Simulation summary

MoVTi2S8 [Pmm2] by rev-vdW-DF2 => formation energy -1.2 eV/atom
Sn3Hf2Te10 [C2/m] by r2SCAN+D3(BJ) => formation energy -0.5 eV/atom
CdAg2GeS3Te [Pc] by GGA-PBEsol => formation energy -0.3 eV/atom
HgPbSSe [P2/m] by GGA-PBEsol => formation energy -0.3 eV/atom